Task: estimate the RPBE on rescaled r2SCAN geometries result for a free-standing 1.12 nm thick (112) film of TaAs (space group I41md) (10 atomic layers, unlike faces with the top one Ta-terminated, 300 K, current along [1-10]) (remark: not checked against measurements; functionals differ widely on its moments).
Answer: ballistic conductance per unit width for a Fermi level shift of -0.2 eV 1.38 G₀/nm, ballistic conductance per unit width for a Fermi level shift of -0.1 eV 1.78 G₀/nm, ballistic conductance per unit width for a Fermi level shift of +0.1 eV 2.38 G₀/nm and ballistic conductance per unit width for a Fermi level shift of +0.2 eV 3.02 G₀/nm

Task: estimate the r2SCAN meta-GGA result for a free-standing (110) slab, 0.27 nm thick, of Rh (rhodium) (space group Fm$\bar{3}$m, #225) (2 monolayers, 300 K, transport along [1$\bar{1}$0]) (remark: not checked against measurements).
Answer: ballistic electrical conductance per unit transverse length 6.98 G₀/nm, area-specific ballistic conductance G$_{bal}$/A 2.01 ×10¹⁵ S/m², bulk-normalized ballistic conductance per area 0.869 and electrical conductivity normalized to the bulk value for the same constant relaxation time 0.843

Task: estimate the r2SCAN meta-GGA result for a free-standing (100) slab, 1.35 nm thick, of Ir (iridium) (space group Fm$\bar{3}$m, #225) (7 monolayers, 300 K, transport along [001]) (remark: not checked against measurements).
Answer: ballistic electrical conductance per unit transverse length 30.5 G₀/nm, area-specific ballistic conductance G$_{bal}$/A 1.75 ×10¹⁵ S/m², bulk-normalized ballistic conductance per area 0.867 and electrical conductivity normalized to the bulk value for the same constant relaxation time 0.686

Task: estimate the r2SCAN meta-GGA result for a free-standing (100) slab, 0.61 nm thick, of Al$_{3}$Sc (scandium trialuminide) (space group Pm$\bar{3}$m, #221) (thickness 3 atomic layers, two Al-terminated surfaces, plus an ordered top-side O adlayer, areal density 6 at./nm², T = 300 K, I ∥ [011]) (remark: not checked against measurements).
Answer: ballistic electrical conductance per unit transverse length 3.85 G₀/nm, area-specific ballistic conductance G$_{bal}$/A 0.486 ×10¹⁵ S/m², bulk-normalized ballistic conductance per area 0.851, electrical conductivity normalized to the bulk value for the same constant relaxation time 0.723 and ballistic conductance normalised by that of the bare film for the same transport direction 0.708